Calculations on CuAl3P2Se2 (P-4m2) with DFT (r2SCAN) yield a refractive indices for light polarised (across c) of 2.656 and a refractive indices for light polarised (along c) of 2.715.